r2SCAN+rVV10 gives the etch reaction ZnF2(s) + HI(g) → ZnFI(g) + HF(g) of bulk solid ZnF2 (P42/mnm) an overall reaction energy per removed atom of 1.91 eV.